DFT results

LiCr(SeO3)2 [P3] by r²SCAN+U → compression modulus 55 GPa